Q: What does GGA-PBE give for a neutral vacant indium site in indium copper oxide (InCu$_{3}$O$_{2}$) (#166) (supercell of 24 atoms)?
A: The density of states within about 0.4 eV of the Fermi level is 0.178 states/eV per atom.

Task: estimate the r²SCAN+rVV10 result for NbW2MoS8 (P-6m2) (remark: doubtful).
Answer: density of states within about 0.4 eV of the Fermi level 0.182 states/eV per atom

Task: estimate the AM05 result for Zn substituting for Si (site 4 of 4) in HfTiIr2Si4 (Pm) (under +2% of biaxial strain in the (001) plane (on the ordered crystal's own axes), 6.25% Zn).
Answer: density of states within about 0.4 eV of the Fermi level 0.522 states/eV per atom

Q: What does PBE+D3(BJ) give for neutral antisite aluminum on the copper sublattice in AlCu intermetallic (#166) (supercell of 32 atoms)?
A: The density of states within about 0.4 eV of the Fermi level is 0.307 states/eV per atom.

Task: estimate the revPBE result for niobium tungsten oxide (NbW$_{3}$O$_{8}$) (#21).
Answer: density of states within about 0.4 eV of the Fermi level 0.285 states/eV per atom and energy of mixing from NbO2 and WO2 in the I41/amd structure -12.43 meV/atom

Task: estimate the r²SCAN+rVV10 result for phosphorus substituting for carbon (next to 3 Si and 1 Ta) in WTaSi$_{2}$C$_{4}$ (#156) (site fraction 1/16).
Answer: density of states within about 0.4 eV of the Fermi level 0.289 states/eV per atom

Task: estimate the GGA-PBEsol result for Ti3NbN4 (Cmmm).
Answer: density of states within about 0.4 eV of the Fermi level 0.425 states/eV per atom, shear modulus (Hill average) 190.2 GPa, Young's modulus (Hill average) 473.2 GPa and Poisson's ratio (Hill average) 0.244

Q: What does GGA-PBEsol give for a neutral vacant iridium site in iridium nickel silicide (IrNiSi$_{2}$) (#25) (supercell of 32 atoms)?
A: The density of states within about 0.4 eV of the Fermi level is 0.268 states/eV per atom.